formula, space group, functional, remark, mixing energy relative to VCo2Sn and VNi2Sn in the Fm-3m structure [meV/atom]
V2CoNi3Sn2, "Pn-3m, #224", AM05, doubtful: it includes the strain energy of another functional's geometry, 14.18
V4Co3Ni5Sn4, P-43m, AM05, doubtful: it includes the strain energy of another functional's geometry, 6.907